formula & symmetry & case & method & remark & result \\
\hline
YV0.25Cr0.75O3 & Pnma & random alloy & r²SCAN+U & - & site-averaged size of the atomic-sphere spin moment on chromium 2.37 Bohr magnetons; site-averaged size of the atomic-sphere spin moment on vanadium 1.47 Bohr magnetons \\
(0 0 1)-oriented WSiO5 surface & C2/c, monoclinic & terminated by a half-occupied layer of SiO over O, from the bulk band edges & hybrid DFT (HSE06) & - & CBM depth below vacuum 6.0 eV \\
cubic lanthana & - & interstitial lithium atom, in the growth limit that most favours this defect & r²SCAN with HSE06 band edges & further charges may be stable & E_f(q = +1, E_F = E_VBM) -3.65 eV \\
cadmium telluride (CdTe) & - & arsenic–indium complex (As_Te–In_Cd) & hybrid DFT (HSE06) & - & binding energy of the complex (Fermi energy at mid-gap, > 0 is attractive) 0.62 eV; binding energy of the complex (Fermi energy at the conduction band edge, > 0 is attractive) 0.62 eV; binding energy of the complex (neutral pair from neutral constituents, > 0 is attractive) 1.97 eV \\
(0 1 0)-oriented wurtzstannite CZTS surface & - & terminated by 2 S over 2 Cu & DFT (r2SCAN) & - & surface energy 0.2 J m⁻² \\
V2O(PO4) & I4_1/amd, tetragonal & (1 1 0)-oriented surface, terminated by OP over V2O4 & DFT (r2SCAN) & - & WF 4.0 eV \\
lanthanum oxytelluride (La2O2Te) & I4/mmm, tetragonal & - & DFT (r2SCAN) & - & energy above the convex hull 0.0 meV per atom; atomization energy per atom 6.46 eV/atom; mass density 6.47 g cm⁻³; E_form (SOC) -3.300 eV/atom \\
zinc peroxide (ZnO2) & Pa-3, cubic & (2 1 0)-oriented surface, terminated by a half-occupied layer of O over a half-occupied layer of Zn, a half-occupied layer of O, a half-occupied layer of O, a half-occupied layer of Zn, a half-occupied layer of O and O, from the bulk band edges & hybrid DFT (HSE06) & - & VBM depth below vacuum 6.5 eV \\
NaGa2PaBr8 & P2/m & - & r²SCAN+rVV10 & - & theoretical E_g 0.6 eV \\
Ca5Au2 & C2/c, monoclinic & neutral gold vacancy, Au-rich limit & DFT (r2SCAN) & - & E_f (unrelaxed) 2.27 eV \\
(0 0 1)-oriented La2AgBiS5 surface & Pnma, orthorhombic & terminated by Ag over S, from the bulk band edges & hybrid DFT (HSE06) & - & CBM depth below vacuum 3.6 eV \\
YCrTeO6 & P-31c, trigonal & neutral tellurium vacancy, Te-rich limit & r²SCAN+U & - & formation enthalpy 7.1 eV \\